formula & symmetry & system & functional & calculated band gap [eV] \\
\hline
Mg2TlAlCl8 & Cmmm & at 2 GPa & HSE06@PBE & 2.79 \\
In$_2$GaAlS$_5$O & Cm & under uniaxial strain of -1.2% in the [010] direction & HSE06@PBE & 1.39 \\
GaBNP & Pmn2$_{1}$ & - & MS2 & 1.38 \\
Al$_{2}$CuIr & P4/mmm & external pressure of 8 GPa & LAK & 0.00 \\